DFT results

AlN (aluminum nitride), interstitial gold atom (Au_{i})
functional: DFT-r2SCAN
Bader charge of the Au atom (defect charge +2): 0.04 e
Bader charge of the Au atom (defect charge +1): -0.16 e
Bader charge of the Au atom (defect charge 0): -0.74 e
Bader charge of the Au atom (defect charge -1): -1.22 e

cubic Y2O3 (Ia-3), Au on Y's site, on the 24d site with 6 O neighbours at a mean 2.28 Å
functional: DFT-r2SCAN
Bader charge of the Au atom (defect charge +2): 1.60 e
Bader charge of the Au atom (defect charge 0): 1.13 e
Bader charge of the Au atom (defect charge -2): 0.30 e

Ge (germanium), substitutional gold impurity (Au_{Ge})
functional: DFT-r2SCAN
Bader charge of the Au atom (defect charge +1): -0.58 e
Bader charge of the Au atom (defect charge 0): -0.65 e
Bader charge of the Au atom (defect charge -1): -0.73 e

bixbyite indium oxide (#206), interstitial gold atom (Au_{i})
functional: DFT-r2SCAN
remark: this charge state isn't settled
Bader charge of the Au atom (defect charge +3): 0.88 e

ZrSiO4 (I41/amd), Au on Si's site
functional: DFT-r2SCAN
Bader charge of the Au atom (defect charge +1): 1.52 e
Bader charge of the Au atom (defect charge 0): 1.34 e
Bader charge of the Au atom (defect charge -1): 1.16 e
Bader charge of the Au atom (defect charge -2): 0.86 e
Bader charge of the Au atom (defect charge -3): 0.45 e

CuAu-ordered GaAlAs2, gold substituting for gallium (Au_{Ga}), ordered alloy
functional: DFT-r2SCAN
Bader charge of the Au atom (defect charge 0): -0.22 e
Bader charge of the Au atom (defect charge -1): -0.26 e
Bader charge of the Au atom (defect charge -2): -0.31 e

4H-silicon carbide (#186), gold substituting for silicon (Au_{Si}), site 2b, first coordination shell 4 × C, average site–C distance 1.89 Å
functional: DFT-r2SCAN
Bader charge of the Au atom (defect charge +2): 0.38 e
Bader charge of the Au atom (defect charge +1): 0.32 e
Bader charge of the Au atom (defect charge 0): 0.25 e
Bader charge of the Au atom (defect charge -1): 0.18 e
Bader charge of the Au atom (defect charge -2): 0.08 e
Bader charge of the Au atom (defect charge -3): -0.04 e

alpha-silicon nitride, gold substituting for silicon (Au_{Si}), substitutional on Wyckoff letter c (multiplicity 6), nitrogen coordination number 4, mean neighbour distance 1.74 Å
functional: DFT-r2SCAN
remark: this charge state isn't settled
Bader charge of the Au atom (defect charge +1): 1.12 e
Bader charge of the Au atom (defect charge -1): 0.75 e